α-cristobalite SiO2(101) with 4.9 single silanols per nm², band of the O-H stretch of weakly hydrogen-bonded OH bonded to Si (the higher in wavenumber of 2 such; one mode per cell) at the reacting site after the step Zn-O-H* + HfCl4 → Zn-O-HfCl3* + HCl (earlier: ZnMe2 binds at O-H and loses Me as CH4, then H2O replaces the grafted group's Me with OH, releasing CH4), 1.6 nm² cell by rev-vdW-DF2 (remark: the product may have lower forms) => average bond length for the stretching mode 0.974 angstrom